With PBEsol, we obtain for Zr2CTe (space group R-3m) an E$_{form}$ of -0.9 eV per atom. With PBEsol, we obtain for orthorhombic C$_{8}$Cl$_{4}$Mo$_{2}$NO$_{2}$ (space group Amm2) (wavelength: 633, thickness: 10) a CIE a* of 17, a b* color value (+ yellow, − blue) of 12, a chroma √(a*² + b*²) of 21, a flat-surface solar absorptance of 62 %, a T$_{vis}$ (daylight, 10 nm thick film) of 94 % and a bandwidth of hyperbolic dispersion of 1.96 eV. Calculations on a (110) slab of monoclinic AlFeH$_{6}$K (space group C2/m) (NM calculation) with r2SCAN+rVV10 yield a γ$_{surf}$ of 0.3 J m⁻². With r2SCAN, we obtain for tetragonal BiPt$_{2}$ScSnZr (space group P$\bar{4}$m2) a calculated minimum direct energy gap of 0.89 eV.